Relaxed structures from a DFT study of a free-standing (001) film of 6 cation layers cut from tetragonal (P42/nmc) Hf0.5Zr0.5O2; indexed on a 3.6 × 3.6 × 5.2 Å cell, Hf and Zr in alternate planes, with 1 HF taken up on each face per 26 Å² cell

They can include metastable forms, forms that only their symmetry keeps from distorting, and reference structures, such as a clean host or a free molecule. Many lattices were held, and may come from another functional. Learned potentials proposed many of the starting structures, and made any amorphous part.

A film (2 F, 2 H, 6 Hf, 24 O and 6 Zr atoms), relaxed in r2SCAN+rVV10:
40
Lattice="5.0628 0 0 0 5.0632 0 0 0 29.9" pbc="T T F"
F 3.977 2.09 7.021
H 2.093 3.42 7.049
O 1.383 2.745 7.173
O 3.371 4.551 7.633
Zr 2.435 1.158 8.153
Hf 4.831 3.433 8.426
O 0.877 0.042 8.758
O 3.767 1.871 9.528
O 1.268 2.342 9.796
O 4.123 4.226 10.298
Hf 0.2 0.805 10.727
Zr 2.742 3.006 11.161
O 1.599 4.669 11.515
O 3.853 1.441 12.149
O 1.244 1.939 12.44
O 3.501 3.801 13.004
Zr 2.33 0.374 13.405
Hf 4.864 2.573 13.832
O 0.956 4.212 14.225
O 3.784 1.028 14.808
O 1.283 1.508 15.091
O 4.105 3.39 15.671
Hf 0.198 5.027 16.067
Zr 2.74 2.159 16.495
O 1.551 3.789 16.906
O 3.82 0.599 17.454
O 1.215 1.094 17.751
O 3.484 2.94 18.378
Zr 2.312 4.586 18.736
Hf 4.886 1.753 19.177
O 0.972 3.357 19.633
O 3.814 0.193 20.084
O 1.304 0.65 20.378
O 4.199 2.497 21.15
Hf 0.143 4.226 21.487
Zr 2.709 1.263 21.756
O 1.701 3.064 22.389
O 3.696 4.9 22.642
H 2.353 3.698 22.769
F 1.11 0.449 22.879
